AlSrSiN3 (space group P21), point defect Si(Al)^0, 48 atoms per supercell
functional: HSE
calculated widest DOS gap near the Fermi level E_F: 4.510 eV
calculated E_LUMO − E_HOMO: 0.000 eV

PtMg2Sr (11-20) (space group R3m), slab thickness = 13.8 Å
functional: HSE
work function φ: 3.1 eV